{"formula": "a-InGaZnO4 (low density, 5.53 g/cc)", "case": "Ga atom (bonded to 4 O; 3.80 Å from the defect) at an O vacancy holding two H (charge +2; as one H on metal and a hydroxyl; the missing O was bonded to 2 In and 2 Zn; nearest metals In at 1.9 Å, In at 2.1 Å, Zn at 2.4 Å, Zn at 3.1 Å and Ga at 3.6 Å)", "xc": "LAK on r2SCAN geometries", "remark": "such values missed their lab check; a learned potential made the glass", "⁷¹Ga C_Q [MHz]": 17.9}
{"formula": "a-In–Ga–Zn–O with cation ratio In:Ga:Zn = 3:2:1", "case": "Ga atom (bonded to 4 O; 2.83 Å from the defect) at an O vacancy (charge 0; the missing O was bonded to 2 In and 1 Zn; nearest metals In at 1.6 Å, In at 2.3 Å, Ga at 2.8 Å, Zn at 2.9 Å and Ga at 3.4 Å)", "xc": "LAK on r2SCAN geometries", "remark": "such values missed their lab check; a learned potential made the glass", "⁷¹Ga C_Q [MHz]": -17.6}
{"formula": "a-In–Ga–Zn–O with cation ratio In:Ga:Zn = 1:3:2", "case": "Ga atom (neighbours O at 1.80, 1.81 and 1.81 Å; H at 1.72 Å; nearest metal Zn at 2.97 Å; 1.72 Å from the defect) at an O vacancy holding one H (charge -1; as H on metal; the missing O was bonded to 2 In, 1 Ga and 1 Zn; nearest metals Ga at 1.8 Å, In at 1.9 Å, Zn at 2.6 Å, In at 3.0 Å and Ga at 3.6 Å)", "xc": "r2SCAN", "remark": "such values missed their lab check; a learned potential made the glass; it may ionize in a larger cell; metals trap two of the electrons, and in HSE06 such forms are almost never as stable as charge +1", "⁷¹Ga C_Q [MHz]": 26.1, "η (EFG)": 0.34}
{"formula": "Ga2O3 in the amorphous state", "case": "Ga atom (bonded to 4 O; 3.04 Å from the defect) at an O vacancy holding one H (charge +1; as H on metal; the missing O was bonded to 3 Ga; nearest metals Ga at 1.8 Å, Ga at 2.0 Å, Ga at 2.9 Å, Ga at 3.0 Å and Ga at 3.4 Å)", "xc": "LAK on r2SCAN geometries", "remark": "such values missed their lab check; a learned potential made the glass", "⁷¹Ga C_Q [MHz]": -19.8}